Simulation summary

At the harmonic transition-state theory on rev-vdW-DF2 level, the reaction CH3CH(CH3)OH* → CH3CH(CH2)OH* + H* on Rh(111) precovered with 2.5 Me-amd per nm² (1.57 nm² cell, Me-amd: N,N'-dimethylacetamidinate) (remark: this method missed its lab check on clean surfaces' barriers; may be too fast, as any rise to the separated fragments isn't counted) shows a log10 of the rate constant of the forward reaction in s⁻¹ at 200 °C of 5.3, a log10 of the rate constant of the forward reaction in s⁻¹ at 300 °C of 6.4 and a log10 of the rate constant of the forward reaction in s⁻¹ at 400 °C of 7.3.
At the harmonic transition-state theory on r2SCAN+rVV10//rev-vdW-DF2 level, the reaction AlF3* → AlF2* + F* on Al-terminated D023-ZrAl3(110) (remark: the same calculation in rev-vdW-DF2 missed its lab check on barriers) shows a log10 of the rate constant of the forward reaction in s⁻¹ at 200 °C of 6.5, a log10 of the rate constant of the forward reaction in s⁻¹ at 300 °C of 7.7, a log10 of the rate constant of the forward reaction in s⁻¹ at 400 °C of 8.5, a log10 of the reverse rate constant in s⁻¹ at 300 °C, per site at unit coverages of 10.2 and a log10 of the reaction probability per incident gas molecule at 300 °C of 0.0.
According to harmonic transition-state theory on optB88-vdW//rev-vdW-DF2, the AlCl₄* → AlCl₃* + Cl* step on the (001) face of Al/Cu-terminated η2-CuAl, indexed with b < c < a (remark: the same calculation in rev-vdW-DF2 missed its lab check on barriers) has a log10 of the rate constant of the forward reaction in s⁻¹ at 200 °C of 12.5, a log10 of the rate constant of the forward reaction in s⁻¹ at 300 °C of 12.5, a log10 of the rate constant of the forward reaction in s⁻¹ at 400 °C of 12.6 and a log10 of the reverse rate constant in s⁻¹ at 300 °C, per site at unit coverages of 8.9.
According to harmonic transition-state theory on optB88-vdW//rev-vdW-DF2, the elementary step MoOCl$_3$* → MoOCl$_2$* + Cl* on Cl-covered Mo(110) with 8.0 preadsorbed Cl atoms per nm² (slab area 1.12 × 10⁻¹⁴ cm² per cell) (remark: the same calculation in rev-vdW-DF2 missed its lab check on clean surfaces' barriers; the layer rearranges into a higher form than its reference, and a lower one may exist; the barrier may be too high, as the path starts above the reactants' lowest state; may be too fast, as any rise to the separated fragments isn't counted) has a log10 of the rate constant of the forward reaction in s⁻¹ at 200 °C of 3.0, a log10 of the rate constant of the forward reaction in s⁻¹ at 300 °C of 4.8 and a log10 of the rate constant of the forward reaction in s⁻¹ at 400 °C of 6.1.
According to harmonic transition-state theory on rev-vdW-DF2, the reaction Co(EtCp)2* → Co(cyclo[C(CHCH3)CHCHCHCH])(EtCp)* + H* on Si-terminated CoSi2(111) precovered with 2.0 (EtCp) per nm² (slab area 1.49 × 10⁻¹⁴ cm² per cell) (remark: this method missed its lab check on clean surfaces' barriers; the layer rearranges into a higher form than its reference, and a lower one may exist; the search may have missed a lower arrangement of the layer; may be too fast, as any rise to the separated fragments isn't counted) has a log10 of the rate constant of the forward reaction in s⁻¹ at 200 °C of -2.8, a log10 of the rate constant of the forward reaction in s⁻¹ at 300 °C of -0.1, a log10 of the rate constant of the forward reaction in s⁻¹ at 400 °C of 1.7 and a log10 of the reactive uptake coefficient at 300 °C, excluding site blocking by the layer of -11.0.
According to harmonic transition-state theory on rev-vdW-DF2, *Ta(CH$_3$O)$_4$(NH$_2$) → *Ta(CH$_3$OH)(CH$_3$O)$_3$(NH) on ε-TaN(10$\bar{1}$1) (N-terminated) (remark: this method missed its lab check on barriers; a bond is so stretched that an adsorbate may be little more than its pieces) has a log10 of the rate constant of the forward reaction in s⁻¹ at 200 °C of -0.1, a log10 of the rate constant of the forward reaction in s⁻¹ at 300 °C of 2.0 and a log10 of the rate constant of the forward reaction in s⁻¹ at 400 °C of 3.6.
According to harmonic transition-state theory on RPBE//rev-vdW-DF2, the reaction Al(iPr-amd)I* → AlI* + iPr-amd* on Al-terminated NiAl(100) (iPr-amd: N,N'-diisopropylacetamidinate) (remark: DFT didn't follow the whole path) has a log10 of the rate constant of the forward reaction in s⁻¹ at 200 °C of 4.3, a log10 of the rate constant of the forward reaction in s⁻¹ at 300 °C of 5.8, a log10 of the rate constant of the forward reaction in s⁻¹ at 400 °C of 6.9 and a log10 of the reverse rate constant in s⁻¹ at 300 °C, per site at unit coverages of -5.7.
At the harmonic transition-state theory on optB88-vdW//rev-vdW-DF2 level, the reaction Ru(CH2CHCHCH2)(PhEt)* → Ru(CH2CHCHCH)(PhEt)* + H* on Ru(0001) precovered with 7.5 NH per nm² (1.59 nm² cell, PhEt: ethylbenzene) (remark: the same calculation in rev-vdW-DF2 missed its lab check on clean surfaces' barriers; an adsorbate's ring lies on the surface, and has nearly left its metal; the layer has a lower arrangement that the search missed; the barrier may be far too high, as the path may not begin at the reactant's lowest pose; may be too fast, as any rise to the separated fragments isn't counted) shows a log10 of the rate constant of the forward reaction in s⁻¹ at 200 °C of 2.5, a log10 of the rate constant of the forward reaction in s⁻¹ at 300 °C of 4.5 and a log10 of the rate constant of the forward reaction in s⁻¹ at 400 °C of 5.9.
At the harmonic transition-state theory on r2SCAN+rVV10//rev-vdW-DF2 level, the reaction Ru(acac)2(CO)2* → Ru(CH3C(O)CC(CH3)O)(acac)(CO)2* + H* on Al-terminated RuAl(100) precovered with 1.9 acac per nm² (1.61 nm² cell, acac: acetylacetonate) (remark: the same calculation in rev-vdW-DF2 missed its lab check on clean surfaces' barriers; an adsorbed state may be short-lived; may be too fast, as any rise to the separated fragments isn't counted) shows a log10 of the rate constant of the forward reaction in s⁻¹ at 200 °C of 8.5, a log10 of the rate constant of the forward reaction in s⁻¹ at 300 °C of 9.2 and a log10 of the rate constant of the forward reaction in s⁻¹ at 400 °C of 9.7.
According to harmonic transition-state theory on RPBE//rev-vdW-DF2, the dissociation of adsorbed SiCl$_3$N(CH$_3$)$_2$ into adsorbed SiCl$_2$N(CH$_3$)$_2$ and Cl on Mo/Si-terminated tetragonal MoSi$_2$(110) (remark: no saddle was found on the path; the reactant is unbound in this method, so this means little) has a log10 of the rate constant of the forward reaction in s⁻¹ at 200 °C of 13.0, a log10 of the rate constant of the forward reaction in s⁻¹ at 300 °C of 13.1 and a log10 of the rate constant of the forward reaction in s⁻¹ at 400 °C of 13.1.
At the harmonic transition-state theory on r2SCAN+rVV10//rev-vdW-DF2 level, SiH$_3$Cl(ad) → SiH$_2$Cl(ad) + H(ad) on Ni/Si-terminated NiSi(111) precovered with CO at 8.6 × 10¹⁴ cm⁻² (slab area 1.16 × 10⁻¹⁴ cm² per cell) (remark: the same calculation in rev-vdW-DF2 missed its lab check on clean surfaces' barriers; the surface itself rearranges) shows a log10 of the rate constant of the forward reaction in s⁻¹ at 200 °C of 1.4, a log10 of the rate constant of the forward reaction in s⁻¹ at 300 °C of 3.1, a log10 of the rate constant of the forward reaction in s⁻¹ at 400 °C of 4.3 and a log10 of the reactive uptake coefficient at 300 °C, excluding site blocking by the layer of -8.9.
At the harmonic transition-state theory on RPBE//rev-vdW-DF2 level, the reaction Ti(N(CH3)2)2(NH3)(Cp)* → Ti(HN(CH3)2)(N(CH3)2)(NH2)(Cp)* on N/Ti-terminated TiN(100) (remark: only an estimate, as no saddle converged; further bonds break past the saddle) shows a log10 of the rate constant of the forward reaction in s⁻¹ at 200 °C of -0.7, a log10 of the rate constant of the forward reaction in s⁻¹ at 300 °C of 1.6, a log10 of the rate constant of the forward reaction in s⁻¹ at 400 °C of 3.2 and a log10(k$_{rev}$/s⁻¹) at 300 °C of 0.5.